Compound	Case	Method	Remark	Result
Σ3 (111)[1-10] symmetric tilt grain boundary (coherent twin) in fcc Ir	-	PBEsol + spin-orbit coupling + Landauer transport	the same calculation in r2SCAN missed its lab check	area-specific resistance 0.139 fΩ m²; ⟨R⟩, average electron reflection probability 20.1 %; Landauer–Büttiker conductance per unit area 1.450 ×10¹⁵ S/m²
C11b WSi2 grain boundary (asymmetric, 91°, planes (9 -1 2)/(0 1 -5))	-	LAK + Landauer transport	the same calculation in r2SCAN missed its lab check on pure metals' clean boundaries; a lower structure may exist; sensitive to the cell, as the crystal has few channels	area-specific resistance 13.5 fΩ m²; electron reflection coefficient R (mean), (9 -1 2) side incidence 62.6 %; electron reflection coefficient R (mean), (0 1 -5) side incidence 66.9 %; Landauer–Büttiker conductance per unit area 0.04803 ×10¹⁵ S/m²
Σ13 (510)[001] symmetric tilt grain boundary in bcc Ta	-	LAK + Landauer transport	the same calculation in r2SCAN missed its lab check	area-specific resistance 0.573 fΩ m²; ⟨R⟩, average electron reflection probability 49.2 %; Landauer–Büttiker conductance per unit area 0.8584 ×10¹⁵ S/m²
the asymmetric 41.0° grain boundary (1 -11 7)/(3 -3 1) (Σ57) in fcc Cu	-	r2SCAN + Landauer transport	this method missed its lab check; a lower structure may exist	area-specific resistance 0.193 fΩ m²; electron reflection coefficient R (mean), (1 -11 7) side incidence 18.8 %; electron reflection coefficient R (mean), (3 -3 1) side incidence 17.7 %; Landauer–Büttiker conductance per unit area 0.9463 ×10¹⁵ S/m²
Σ25 (430)[001] symmetric tilt grain boundary in CsCl-type RuAl	-	LDA + Landauer transport	the same calculation in r2SCAN missed its lab check on pure metals' clean boundaries; may depend on the cell's size; its magnetic state is unsure	area-specific resistance 0.803 fΩ m²; ⟨R⟩, average electron reflection probability 52.2 %; Landauer–Büttiker conductance per unit area 0.6499 ×10¹⁵ S/m²
the Σ97 (978)[11-2] symmetric tilt grain boundary in bcc W	-	LAK + Landauer transport	the same calculation in r2SCAN missed its lab check	area-specific resistance 1.75 fΩ m²; ⟨R⟩, average electron reflection probability 56.3 %; Landauer–Büttiker conductance per unit area 0.3213 ×10¹⁵ S/m²
Σ19 (532)[-111] symmetric tilt grain boundary in CsCl-type RhAl	-	LAK + Landauer transport	the same calculation in r2SCAN missed its lab check on pure metals' clean boundaries	area-specific resistance 3.56 fΩ m²; ⟨R⟩, average electron reflection probability 59.5 %; Landauer–Büttiker conductance per unit area 0.1669 ×10¹⁵ S/m²
hcp Ru(10-10) on both sides of 6.9 N atoms per nm²	listed from the bottom up, close-packed rows parallel	LAK + Landauer transport	the same calculation in r2SCAN missed its lab check on sharp joins of pure metals; an idealized interface	area-specific resistance 0.729 fΩ m²; ⟨R⟩, average electron reflection probability 50.8 %; Landauer–Büttiker conductance per unit area 0.6971 ×10¹⁵ S/m²
the Σ11 (113)[1-10] symmetric tilt grain boundary in fluorite NiSi2	-	LAK + Landauer transport	the same calculation in r2SCAN missed its lab check on pure metals' clean boundaries	area-specific resistance 3.69 fΩ m²; ⟨R⟩, average electron reflection probability 65.8 %; Landauer–Büttiker conductance per unit area 0.1782 ×10¹⁵ S/m²
Σ21 (4-21)[11-2] symmetric tilt grain boundary in fluorite CoSi2	-	PBEsol + Landauer transport	the same calculation in r2SCAN missed its lab check on pure metals' clean boundaries; may depend on the cell's size	area-specific resistance 1.63 fΩ m²; ⟨R⟩, average electron reflection probability 56.9 %; Landauer–Büttiker conductance per unit area 0.3491 ×10¹⁵ S/m²
Σ7 (321)[-111] symmetric tilt grain boundary in bcc V	-	r2SCAN + Landauer transport	this method missed its lab check; may be that of a magnetically ordered state, which other functionals don't give	area-specific resistance 0.602 fΩ m²; ⟨R⟩, average electron reflection probability 56.0 %; Landauer–Büttiker conductance per unit area 0.9298 ×10¹⁵ S/m²
Mo-terminated A15 Mo3Al(001) / 7 atomic planes of N-terminated rock-salt TiN(111) / Mo-terminated A15 Mo3Al(001) junction	listed from the bottom up, matched at 3:10:3 surface cells, strained by up to 3.1%, close-packed rows parallel	LAK + Landauer transport	the same calculation in r2SCAN missed its lab check on sharp joins of pure metals; an idealized interface; may not be converged; a lower structure may exist	area-specific resistance 5.03 fΩ m²; ⟨R⟩, average electron reflection probability 75.5 %; Landauer–Büttiker conductance per unit area 0.1502 ×10¹⁵ S/m²
Rh/Ti/Rh via interface, fcc Rh(111) on both sides, with 7 atomic planes of hcp Ti(0001)	listed from the bottom up, matched at 16:13:16 surface cells, strained by up to 1%, each crystal's close-packed rows turned from the last one's by 14° then 14°, the two leads twinned	r2SCAN + Landauer transport	this method missed its lab check on sharp joins of pure metals; an idealized interface	area-specific resistance 3.63 fΩ m²; ⟨R⟩, average electron reflection probability 89.0 %; Landauer–Büttiker conductance per unit area 0.2453 ×10¹⁵ S/m²
bcc-Mo(110)/Si/bcc-Mo(110) with an interfacial Si areal density of 12.5 nm⁻²	listed from the bottom up, close-packed rows parallel	LAK + Landauer transport	the same calculation in r2SCAN missed its lab check on sharp joins of pure metals; an idealized interface; a lower structure may exist	area-specific resistance 1.67 fΩ m²; ⟨R⟩, average electron reflection probability 65.1 %; Landauer–Büttiker conductance per unit area 0.3902 ×10¹⁵ S/m²
CsCl-type NiAl(110) / Si-terminated fluorite NiSi2(111) junction	listed from the bottom up, matched at 12:11 surface cells, strained by up to 1.8%, each crystal's close-packed rows turned from the last one's by 6°	r2SCAN + Landauer transport	this method missed its lab check on sharp joins of pure metals; an idealized interface	area-specific resistance 3.70 fΩ m²; average electron reflection probability R from the lower NiAl side 80.8 %; mean electron reflection probability, upper NiSi2 side 64.8 %; Landauer–Büttiker conductance per unit area 0.1966 ×10¹⁵ S/m²
CsCl-type RuAl(110) / C11b MoSi2(110) junction	listed from the bottom up, matched at 11:8 surface cells, strained by up to 2.1%, each crystal's close-packed rows turned from the last one's by 13°	PBEsol + Landauer transport	the same calculation in r2SCAN missed its lab check on sharp joins of pure metals; an idealized interface; sensitive to the cell, as the crystal has few channels	area-specific resistance 9.96 fΩ m²; average electron reflection probability R from the lower RuAl side 95.0 %; mean electron reflection probability, upper MoSi2 side 41.1 %; Landauer–Büttiker conductance per unit area 0.06826 ×10¹⁵ S/m²